{"formula": "tetragonal vanadium diantimonide (VSb2)", "sg": "I4/mcm, No. 140", "case": "-2% biaxial strain in the (110) plane", "xc": "PBEsol", "DOS within ~0.2 eV of E_F [states/eV per atom]": 0.788, "E_strain [meV atom⁻¹]": 12.09, "mean in-plane normal stress in the tension-positive convention [GPa]": -5.261}
{"formula": "cubic Ta3Ru", "sg": "Fm-3m, No. 225", "xc": "AM05+SOC", "DOS within ~0.2 eV of E_F [states/eV per atom]": 0.544, "avg. Fermi velocity v_F [10⁵ m/s]": 5.270}
{"formula": "IrO2", "sg": "P42/mnm", "case": "+1.12% shear strain between [100] and [001]", "xc": "r²SCAN", "DOS within ~0.2 eV of E_F [states/eV per atom]": 0.479, "E_strain [meV atom⁻¹]": 0.483, "shearing stress (τ) [GPa]": 1.303}
{"formula": "trigonal PbSi3Ge4", "sg": "P3m1, No. 156", "xc": "r²SCAN", "DOS within ~0.2 eV of E_F [states/eV per atom]": 0.128}
{"formula": "cubic Nb2TaMo", "sg": "Fm-3m, No. 225", "xc": "LDA", "DOS within ~0.2 eV of E_F [states/eV per atom]": 1.102, "avg. Fermi velocity v_F [10⁵ m/s]": 5.823}
{"formula": "B2 CoAl", "sg": "Pm-3m", "case": "+3% biaxial strain in the (111) plane, other dimensions held", "xc": "PBEsol", "DOS within ~0.2 eV of E_F [states/eV per atom]": 0.561, "avg. Fermi velocity v_F [10⁵ m/s]": 2.845, "E_strain [meV atom⁻¹]": 28.63, "mean in-plane normal stress in the tension-positive convention [GPa]": 12.60}
{"formula": "orthorhombic cobalt monosilicide (CoSi)", "sg": "Immm, No. 71", "case": "+1.12% shear strain between [010] and [001]", "xc": "PBEsol", "DOS within ~0.2 eV of E_F [states/eV per atom]": 0.567, "avg. Fermi velocity v_F [10⁵ m/s]": 2.872, "E_strain [meV atom⁻¹]": 0.629, "shearing stress (τ) [GPa]": 1.576}
{"formula": "hexagonal AgNiP", "sg": "P-6m2, No. 187", "xc": "LDA", "DOS within ~0.2 eV of E_F [states/eV per atom]": 0.645, "avg. Fermi velocity v_F [10⁵ m/s]": 3.978}
{"formula": "cubic Ni3In", "sg": "Pm-3m, No. 221", "xc": "WC", "DOS within ~0.2 eV of E_F [states/eV per atom]": 1.027, "avg. Fermi velocity v_F [10⁵ m/s]": 2.315, "DOS spin polarization near E_F [%]": -47.38, "maximum spin magnetic moment on a single atom [μB]": 0.255}
{"formula": "orthorhombic PrNi2SiGe", "sg": "Cmcm, No. 63", "xc": "PBEsol", "remark": "not the ground state", "DOS within ~0.2 eV of E_F [states/eV per atom]": 1.716, "DOS spin polarization near E_F [%]": 57.46, "maximum spin magnetic moment on a single atom [μB]": 1.885}
{"formula": "PdPtIn2", "sg": "Fm-3m", "xc": "HSE06", "DOS within ~0.2 eV of E_F [states/eV per atom]": 0.269, "avg. Fermi velocity v_F [10⁵ m/s]": 13.03, "shear modulus (VRH average) [GPa]": 35.35, "polycrystalline Young's modulus (Hill) [GPa]": 98.06, "single-crystal elastic constant C11 [GPa]": 167.2, "single-crystal elastic constant C12 [GPa]": 133.5}
{"formula": "monoclinic Y4GaSi3", "sg": "Cm, No. 8", "xc": "MS1", "DOS within ~0.2 eV of E_F [states/eV per atom]": 0.558}